At the HSEsol level, SrCaO2 (space group I41/amd) (+3% uniaxial strain along [110]) shows a calculated smallest direct gap of 4.838 eV.